Computed values

Task: estimate the r2SCAN+rVV10 result for Zn0.67Mg0.33O:In with compensating cation vacancies, layered hexagonal with the layers fixed flat, cation-site fractions 12.5% In and 6.25% vacant (fully relaxed, single Zn23Mg16In6O48 SQS).
Answer: effective coordination number of Zn 4.5, mean bond length of Zn 2.033 Å, effective coordination number of Mg 4.6, mean bond length of Mg 2.026 Å, effective coordination number of In 4.7 and mean bond length of In 2.102 Å

Q: What does r2SCAN+rVV10 give for zinc blende ZnO with Mn on 25% of the cation sites (stress-free, one quasi-random Zn36Mn12O48 cell) (remark: an electronic state is unsure)?
A: The effective coordination number of Zn is 4.0, the mean bond length of Zn is 1.969 Å, the effective coordination number of Mn is 4.0, the mean bond length of Mn is 2.033 Å, the effective coordination number of O is 4.0 and the mean bond length of O is 1.983 Å.

Q: What does r2SCAN+rVV10 give for rock salt Zn0.67Mg0.33O with Na on 8.33% of the cation sites and compensating vacancies on 4.17% of the O sites (stress-free, one quasi-random Zn28Mg16Na4O46 cell)?
A: The effective coordination number of Zn is 5.5, the mean bond length of Zn is 2.105 Å, the effective coordination number of Mg is 5.8, the mean bond length of Mg is 2.098 Å, the effective coordination number of Na is 5.7 and the mean bond length of Na is 2.259 Å.

Task: estimate the r2SCAN+rVV10 result for Ga-doped zinc-blende Zn0.67Mg0.33O (8.33% of cation sites) with 4.17% compensating cation vacancies (fully relaxed, single Zn26Mg16Ga4O48 SQS).
Answer: effective coordination number of Zn 3.9, mean bond length of Zn 1.966 Å, effective coordination number of Mg 4.0, mean bond length of Mg 1.959 Å, effective coordination number of Ga 3.9 and mean bond length of Ga 1.860 Å

Q: What does r2SCAN+rVV10 give for held-flat layered hexagonal Zn0.67Mg0.33O with Se on the anion site at 4.17% occupancy (fully relaxed, single Zn32Mg16O46Se2 SQS)?
A: The effective coordination number of Zn is 4.1, the mean bond length of Zn is 2.025 Å, the effective coordination number of Mg is 4.6, the mean bond length of Mg is 2.032 Å, the effective coordination number of O is 4.4 and the mean bond length of O is 2.026 Å.

Task: estimate the r2SCAN+rVV10 result for (Zn, W) co-doped monoclinic Hf0.5Zr0.5O2 (P21/c) with 6.25% Zn and 6.25% W on the cation sites (fully relaxed, single Hf14Zr14Zn2W2O64 SQS).
Answer: effective coordination number of Zn 4.8, mean bond length of Zn 2.066 Å, effective coordination number of Hf 6.7, mean bond length of Hf 2.123 Å, effective coordination number of Zr 6.6 and mean bond length of Zr 2.134 Å

Task: estimate the r2SCAN+rVV10 result for rock salt Zn0.67Mg0.33O with Sc on 12.5% of the cation sites and compensating vacancies on 6.25% of the cation sites (stress-free, one quasi-random Zn23Mg16Sc6O48 cell).
Answer: effective coordination number of Zn 5.5, mean bond length of Zn 2.106 Å, effective coordination number of Mg 5.9, mean bond length of Mg 2.104 Å, effective coordination number of Sc 5.8 and mean bond length of Sc 2.101 Å

Task: estimate the r2SCAN+rVV10 result for wurtzite ZnO with Na on 16.7% of the cation sites and B on 16.7% of the cation sites (stress-free, one quasi-random Zn32Na8B8O48 cell).
Answer: effective coordination number of Zn 3.7, mean bond length of Zn 1.956 Å, effective coordination number of Na 4.0, mean bond length of Na 2.216 Å, effective coordination number of B 3.1 and mean bond length of B 1.406 Å